Computed values

## FeCoB amorphous alloy (atomic ratio Fe:Co:B = 43:36:21)
r²SCAN results
remark: a learned potential made the glass
vibrational specific heat (harmonic, T = 100 K): 0.226 J g⁻¹ K⁻¹
vibrational specific heat (harmonic, T = 150 K): 0.326 J g⁻¹ K⁻¹
vibrational specific heat (harmonic, T = 200 K): 0.387 J g⁻¹ K⁻¹
vibrational specific heat (harmonic, T = 250 K): 0.426 J g⁻¹ K⁻¹
vibrational specific heat (harmonic, T = 300 K): 0.451 J g⁻¹ K⁻¹
vibrational specific heat (harmonic, T = 400 K): 0.480 J g⁻¹ K⁻¹

## a-Ga3Se7
r²SCAN+rVV10 results
remark: a learned potential made the glass
vibrational specific heat (harmonic, T = 100 K): 0.224 J g⁻¹ K⁻¹
vibrational specific heat (harmonic, T = 150 K): 0.269 J g⁻¹ K⁻¹
vibrational specific heat (harmonic, T = 200 K): 0.292 J g⁻¹ K⁻¹
vibrational specific heat (harmonic, T = 250 K): 0.303 J g⁻¹ K⁻¹
vibrational specific heat (harmonic, T = 300 K): 0.310 J g⁻¹ K⁻¹
vibrational specific heat (harmonic, T = 400 K): 0.317 J g⁻¹ K⁻¹

## a-Ti11.4Bi10.7Ta8.3La4.1O65.6
r²SCAN+rVV10 results
remark: a learned potential made the glass
vibrational specific heat (harmonic, T = 100 K): 0.150 J g⁻¹ K⁻¹
vibrational specific heat (harmonic, T = 150 K): 0.216 J g⁻¹ K⁻¹
vibrational specific heat (harmonic, T = 200 K): 0.265 J g⁻¹ K⁻¹
vibrational specific heat (harmonic, T = 250 K): 0.301 J g⁻¹ K⁻¹
vibrational specific heat (harmonic, T = 300 K): 0.328 J g⁻¹ K⁻¹
vibrational specific heat (harmonic, T = 400 K): 0.362 J g⁻¹ K⁻¹

## a-Zr11Si10.3Ti6.3Hf5.7O66.7
r²SCAN+rVV10 results
remark: a learned potential made the glass
vibrational specific heat (harmonic, T = 100 K): 0.178 J g⁻¹ K⁻¹
vibrational specific heat (harmonic, T = 150 K): 0.280 J g⁻¹ K⁻¹
vibrational specific heat (harmonic, T = 200 K): 0.361 J g⁻¹ K⁻¹
vibrational specific heat (harmonic, T = 250 K): 0.424 J g⁻¹ K⁻¹
vibrational specific heat (harmonic, T = 300 K): 0.473 J g⁻¹ K⁻¹
vibrational specific heat (harmonic, T = 400 K): 0.539 J g⁻¹ K⁻¹

## a-Si–Y–O–N (32.7 at.% Si, 9.2 at.% Y, 15.7 at.% O and 42.4 at.% N)
r²SCAN+rVV10 results
remark: a learned potential made the glass
vibrational specific heat (harmonic, T = 100 K): 0.179 J g⁻¹ K⁻¹
vibrational specific heat (harmonic, T = 150 K): 0.303 J g⁻¹ K⁻¹
vibrational specific heat (harmonic, T = 200 K): 0.412 J g⁻¹ K⁻¹
vibrational specific heat (harmonic, T = 250 K): 0.505 J g⁻¹ K⁻¹
vibrational specific heat (harmonic, T = 300 K): 0.582 J g⁻¹ K⁻¹
vibrational specific heat (harmonic, T = 400 K): 0.696 J g⁻¹ K⁻¹

## amorphous B60N40 at 2.316 g/cm³
r²SCAN+rVV10 results
remark: a learned potential made the glass
vibrational specific heat (harmonic, T = 100 K): 0.168 J g⁻¹ K⁻¹
vibrational specific heat (harmonic, T = 150 K): 0.351 J g⁻¹ K⁻¹
vibrational specific heat (harmonic, T = 200 K): 0.548 J g⁻¹ K⁻¹
vibrational specific heat (harmonic, T = 250 K): 0.737 J g⁻¹ K⁻¹
vibrational specific heat (harmonic, T = 300 K): 0.911 J g⁻¹ K⁻¹
vibrational specific heat (harmonic, T = 400 K): 1.20 J g⁻¹ K⁻¹

## a-GeSbSe (atomic ratio Ge:Sb:Se = 38:23:39)
r²SCAN+rVV10 results
remark: a learned potential made the glass
vibrational specific heat (harmonic, T = 500 K): 0.284 J g⁻¹ K⁻¹
vibrational specific heat (harmonic, T = 600 K): 0.285 J g⁻¹ K⁻¹

## a-Hf–Ba–O–N (30.5 at.% Hf, 11.3 at.% Ba, 29.7 at.% O and 28.5 at.% N)
r²SCAN+rVV10 results
remark: a learned potential made the glass
vibrational specific heat (harmonic, T = 500 K): 0.287 J g⁻¹ K⁻¹
vibrational specific heat (harmonic, T = 600 K): 0.295 J g⁻¹ K⁻¹

## amorphous C35B30N24Si11 at 2.765 g/cm³
r²SCAN+rVV10 results
remark: a learned potential made the glass
vibrational specific heat (harmonic, T = 500 K): 1.23 J g⁻¹ K⁻¹
vibrational specific heat (harmonic, T = 600 K): 1.36 J g⁻¹ K⁻¹

## NiHfSi amorphous alloy (atomic ratio Ni:Hf:Si = 66:28:6)
r²SCAN results
remark: a learned potential made the glass
vibrational specific heat (harmonic, T = 100 K): 0.171 J g⁻¹ K⁻¹
vibrational specific heat (harmonic, T = 150 K): 0.217 J g⁻¹ K⁻¹
vibrational specific heat (harmonic, T = 200 K): 0.239 J g⁻¹ K⁻¹
vibrational specific heat (harmonic, T = 250 K): 0.251 J g⁻¹ K⁻¹
vibrational specific heat (harmonic, T = 300 K): 0.258 J g⁻¹ K⁻¹
vibrational specific heat (harmonic, T = 400 K): 0.265 J g⁻¹ K⁻¹

## a-La–Al–Sr–O–N (23 at.% La, 12.6 at.% Al, 7.8 at.% Sr, 47.6 at.% O and 9.1 at.% N)
r²SCAN+rVV10 results
remark: a learned potential made the glass
vibrational specific heat (harmonic, T = 100 K): 0.190 J g⁻¹ K⁻¹
vibrational specific heat (harmonic, T = 150 K): 0.267 J g⁻¹ K⁻¹
vibrational specific heat (harmonic, T = 200 K): 0.323 J g⁻¹ K⁻¹
vibrational specific heat (harmonic, T = 250 K): 0.362 J g⁻¹ K⁻¹
vibrational specific heat (harmonic, T = 300 K): 0.390 J g⁻¹ K⁻¹
vibrational specific heat (harmonic, T = 400 K): 0.425 J g⁻¹ K⁻¹

## a-Si–Al–O–N (34.4 at.% Si, 1.8 at.% Al, 48.5 at.% O and 15.3 at.% N)
r²SCAN+rVV10 results
remark: a learned potential made the glass
vibrational specific heat (harmonic, T = 500 K): 0.968 J g⁻¹ K⁻¹
vibrational specific heat (harmonic, T = 600 K): 1.04 J g⁻¹ K⁻¹

## a-Co-Fe-B-Zr (28 at.% Fe, 8 at.% B and 7 at.% Zr, balance Co)
r²SCAN results
remark: a learned potential made the glass
vibrational specific heat (harmonic, T = 500 K): 0.425 J g⁻¹ K⁻¹
vibrational specific heat (harmonic, T = 600 K): 0.430 J g⁻¹ K⁻¹

## amorphous Si82Al10P8 oxide
r²SCAN+rVV10 results
remark: a learned potential made the glass
vibrational specific heat (harmonic, T = 100 K): 0.259 J g⁻¹ K⁻¹
vibrational specific heat (harmonic, T = 150 K): 0.410 J g⁻¹ K⁻¹
vibrational specific heat (harmonic, T = 200 K): 0.538 J g⁻¹ K⁻¹
vibrational specific heat (harmonic, T = 250 K): 0.645 J g⁻¹ K⁻¹
vibrational specific heat (harmonic, T = 300 K): 0.736 J g⁻¹ K⁻¹
vibrational specific heat (harmonic, T = 400 K): 0.875 J g⁻¹ K⁻¹

## a-GeSbTe (atomic ratio Ge:Sb:Te = 22:39:39)
r²SCAN+rVV10 results
remark: a learned potential made the glass
vibrational specific heat (harmonic, T = 100 K): 0.178 J g⁻¹ K⁻¹
vibrational specific heat (harmonic, T = 150 K): 0.199 J g⁻¹ K⁻¹
vibrational specific heat (harmonic, T = 200 K): 0.208 J g⁻¹ K⁻¹
vibrational specific heat (harmonic, T = 250 K): 0.212 J g⁻¹ K⁻¹
vibrational specific heat (harmonic, T = 300 K): 0.214 J g⁻¹ K⁻¹
vibrational specific heat (harmonic, T = 400 K): 0.217 J g⁻¹ K⁻¹

## a-Ti29.1Nb3.6O67.3
r²SCAN+rVV10 results
remark: a learned potential made the glass
vibrational specific heat (harmonic, T = 500 K): 0.780 J g⁻¹ K⁻¹
vibrational specific heat (harmonic, T = 600 K): 0.810 J g⁻¹ K⁻¹

## CoB amorphous alloy (atomic ratio Co:B = 71:29)
r²SCAN results
remark: a learned potential made the glass
vibrational specific heat (harmonic, T = 100 K): 0.217 J g⁻¹ K⁻¹
vibrational specific heat (harmonic, T = 150 K): 0.320 J g⁻¹ K⁻¹
vibrational specific heat (harmonic, T = 200 K): 0.386 J g⁻¹ K⁻¹
vibrational specific heat (harmonic, T = 250 K): 0.431 J g⁻¹ K⁻¹
vibrational specific heat (harmonic, T = 300 K): 0.460 J g⁻¹ K⁻¹
vibrational specific heat (harmonic, T = 400 K): 0.496 J g⁻¹ K⁻¹

## a-GeSbTeSe (atomic ratio Ge:Sb:Te:Se = 12:19:38:31)
r²SCAN+rVV10 results
remark: a learned potential made the glass
vibrational specific heat (harmonic, T = 500 K): 0.235 J g⁻¹ K⁻¹
vibrational specific heat (harmonic, T = 600 K): 0.236 J g⁻¹ K⁻¹

## a-SiC15.667 (ρ = 2.103 g/cm³)
r²SCAN+rVV10 results
remark: a learned potential made the glass
vibrational specific heat (harmonic, T = 500 K): 1.23 J g⁻¹ K⁻¹
vibrational specific heat (harmonic, T = 600 K): 1.38 J g⁻¹ K⁻¹

## a-Ti30Ge3.3O66.7
r²SCAN+rVV10 results
remark: a learned potential made the glass
vibrational specific heat (harmonic, T = 500 K): 0.795 J g⁻¹ K⁻¹
vibrational specific heat (harmonic, T = 600 K): 0.826 J g⁻¹ K⁻¹

## CuZrFeP amorphous alloy (atomic ratio Cu:Zr:Fe:P = 34:23:21:22)
r²SCAN results
remark: a learned potential made the glass
vibrational specific heat (harmonic, T = 500 K): 0.396 J g⁻¹ K⁻¹
vibrational specific heat (harmonic, T = 600 K): 0.399 J g⁻¹ K⁻¹

## a-Hf30.3Si3O66.7
r²SCAN+rVV10 results
remark: a learned potential made the glass
vibrational specific heat (harmonic, T = 100 K): 0.119 J g⁻¹ K⁻¹
vibrational specific heat (harmonic, T = 150 K): 0.177 J g⁻¹ K⁻¹
vibrational specific heat (harmonic, T = 200 K): 0.222 J g⁻¹ K⁻¹
vibrational specific heat (harmonic, T = 250 K): 0.257 J g⁻¹ K⁻¹
vibrational specific heat (harmonic, T = 300 K): 0.282 J g⁻¹ K⁻¹
vibrational specific heat (harmonic, T = 400 K): 0.316 J g⁻¹ K⁻¹

## amorphous Zr21Si10Te69 oxide
r²SCAN+rVV10 results
remark: a learned potential made the glass
vibrational specific heat (harmonic, T = 100 K): 0.187 J g⁻¹ K⁻¹
vibrational specific heat (harmonic, T = 150 K): 0.265 J g⁻¹ K⁻¹
vibrational specific heat (harmonic, T = 200 K): 0.323 J g⁻¹ K⁻¹
vibrational specific heat (harmonic, T = 250 K): 0.367 J g⁻¹ K⁻¹
vibrational specific heat (harmonic, T = 300 K): 0.400 J g⁻¹ K⁻¹
vibrational specific heat (harmonic, T = 400 K): 0.443 J g⁻¹ K⁻¹

## a-Ta26.1Si2.9O71
r²SCAN+rVV10 results
remark: a learned potential made the glass
vibrational specific heat (harmonic, T = 500 K): 0.366 J g⁻¹ K⁻¹
vibrational specific heat (harmonic, T = 600 K): 0.380 J g⁻¹ K⁻¹